DFT results

Compound & Symmetry & System & Method & Remark & Result \\
\hline
Nd2AuZnSi2 & P-6m2 & at 6 GPa & r2SCAN & - & magnetic moment per atom 1.21 Bohr magnetons per atom \\
gallium niobate (GaNbO$_{4}$) & #30 & - & optB88-vdW & doubtful: it includes the strain energy of another functional's geometry & heat of formation -2.60 eV atom⁻¹ \\
SrHfSi2O7 & Cmcm & - & SevenNet-l3i5+D3(BJ) (machine-learned potential) & - & lowest zone-center optical phonon frequency (negative if imaginary) 57.70 1/cm \\
potassium titanium niobium oxide (K$_{2}$TiNbO$_{6}$) & #225 & - & HSE06 & - & DOS near E$_{F}$ (about ±0.2 eV) 0.381 states/eV per atom \\
mercury zinc sulfide (HgZn$_{4}$S$_{5}$) & #82 & -0.8% (001) biaxial strain & r2SCAN & - & elastic strain energy 0.689 meV per atom; average in-plane normal stress (+ tensile, − compressive) -0.674 GPa \\
SrAuSi & P-6m2 & - & PET-OMat-S (machine-learned potential) & - & stiffness matrix element C44 25.69 GPa; Poisson's ratio (Voigt–Reuss–Hill average) 0.300; longitudinal sound velocity v$_{l}$ (polycrystalline) 3.651 km s⁻¹; aggregate shear-wave velocity V$_{S}$ 1.952 km s⁻¹; Debye temperature from elastic wave velocities 222.5 K \\
intermetallic V$_{3}$W$_{5}$ & #229 & - & HSE06 & doubtful: it includes the strain energy of another functional's geometry & heat of formation -0.12 eV atom⁻¹ \\
Mg3ZnZr4Bi4 & I4mm & - & r2SCAN & - & a 6.219 angstrom; cell length c 14.97 angstrom; volumetric mass density 7.679 g/cm3; mean nearest-neighbour (NN) spacing 2.954 angstrom \\
RbHI2 & I4/mcm & on the lattice of CsHI2 & HSE06 & - & calculated minimum direct band gap 4.498 eV \\
Zr2AgAuZn2 & P-6m2 & at 2.5 GPa & WC & - & DOS near E$_{F}$ (about ±0.2 eV) 0.551 states/eV per atom \\
strontium magnesium sulfide (SrMg$_{2}$S$_{3}$) & #164 & - & PET-MAD-S 1.6 (machine-learned potential) & - & lowest zone-center optical phonon frequency (negative if imaginary) 107.6 1/cm; isotropic average of the lattice thermal conductivity tensor at 300 K 3.881 W/(m·K); κ$_{L}$ (⊥ c, 300 K) 4.314 W/(m·K); lattice thermal conductivity parallel to c (300 K) 3.014 W/(m·K); orientation-averaged phonon thermal conductivity at 300 K for isotopically pure material 3.938 W/(m·K) \\
InGa3P2Bi2 & P-4m2 & - & PET-OMAD-S (machine-learned potential) & - & volume per atom 26.6 Å³/atom \\
zinc lutetium oxide (ZnLu$_{2}$O$_{4}$) & #227 & - & PET-OMat-S+D3(BJ) (machine-learned potential) & - & isotropic average of the lattice thermal conductivity tensor at 300 K 8.590 W/(m·K); orientation-averaged phonon thermal conductivity at 300 K for isotopically pure material 8.634 W/(m·K) \\
intermetallic AgAl$_{7}$ & #123 & - & PET-OMat-S (machine-learned potential) & - & lowest zone-center optical phonon frequency (negative if imaginary) 56.28 1/cm \\
rubidium sodium silver oxide (RbNa$_{2}$AgO$_{2}$) & #58 & using the RbNa$_{2}$AuO$_{2}$ cell parameters & LDA+U & - & calculated energy band gap 1.90 eV \\
Ba2ZnO3 & C2/c & - & DD-RSH-CAM & - & calculated minimum direct band gap 5.784 eV \\